{"compound": "La4N2O3", "space_group": "C2/m", "method": "DFT (r2SCAN)", "electron effective mass [m₀]": 1.02}
{"compound": "CSe", "space_group": "Pnma", "method": "r²SCAN+D3(BJ)", "electron effective mass [m₀]": 1.06}
{"compound": "PbMg3SrN4", "space_group": "Cm", "system": "-1.5% uniaxial strain parallel to [001]", "method": "DFT (r2SCAN)", "electron effective mass [m₀]": 0.16}
{"compound": "Al4Ga2P5As", "space_group": "P3m1", "method": "DFT-PBEsol", "electron effective mass [m₀]": 0.34}
{"compound": "ordered In0.8Ga0.2P", "space_group": "I-4", "method": "OFR2", "electron effective mass [m₀]": 0.07}
{"compound": "ordered Hg0.2Zn0.8S0.6Se0.4", "space_group": "I-4m2", "method": "MGGAC", "electron effective mass [m₀]": 0.19}
{"compound": "sodium hexafluorotantalate", "space_group": "P4_2/mcm", "system": "sheared by +6.75% between the [001] and [110] axes", "method": "DFT-PBEsol", "remark": "doubtful", "electron effective mass [m₀]": 6.70}
{"compound": "zinc-blende beryllium telluride", "method": "DFT-PBEsol", "electron effective mass [m₀]": 0.33}
{"compound": "indium sulfide", "space_group": "Cm", "method": "GLLB-SC", "electron effective mass [m₀]": 0.33}
{"compound": "cadmium sulfide", "space_group": "R3m", "system": "3 GPa", "method": "DFT (r2SCAN)", "electron effective mass [m₀]": 0.16, "measured": "CdS (P63mc) at ambient pressure: electron mass 0.2 m_e (at Γ)"}
{"compound": "ordered Y3Sc0.5Ga0.5N4", "space_group": "P2/m", "method": "DFT-PBEsol", "remark": "doubtful: the gap is so narrow that the bands may be inverted", "electron effective mass [m₀]": 0.17}
{"compound": "Bi2Ca4O", "space_group": "I4/mmm", "system": "+1.5% uniaxial strain parallel to [100]", "method": "hybrid DFT (HSE06)", "electron effective mass [m₀]": 0.24}
{"compound": "CaB2O3F2", "space_group": "P31m", "system": "on the lattice of SrB2O3F2", "method": "DFT-PBEsol", "electron effective mass [m₀]": 0.60}
{"compound": "phosphorus trioxide", "space_group": "P2_1/m", "method": "vdW-DF2", "electron effective mass [m₀]": 2.15}
{"compound": "K2AlGaS4", "space_group": "C2", "system": "on the lattice of Rb2AlGaS4", "method": "DFT (LDA)", "remark": "doubtful: this method may have relaxed the cell to another structure than the given one", "electron effective mass [m₀]": 0.36}
{"compound": "Zn3Se2Te", "space_group": "P31m", "method": "GLLB-SC", "electron effective mass [m₀]": 0.12}